Calculated properties

Within r2SCAN, cubic Laves phase Os₂Th is found to have a formation energy of -0.25 eV per atom.
ilmenite-type TiCdO₃ was studied in r2SCAN, where its formation energy equals -2.55 eV per atom. When it is measured, the formation enthalpy is -1186.6 kJ/mol (hexagonal, 298 K).